Simulation summary

| Formula | Space group | System | Method | Mean radial shift ⟨Δr⟩ of the defect's first neighbours (negative if inward) [Å] | Largest displacement of a host atom [Å] |
|---|---|---|---|---|---|
| Pd2Zn | Pnma | neutral Zn-on-Pd antisite (site 1 of 2), 24-atom cell | GGA-PBE | -0.013 | 0.146 |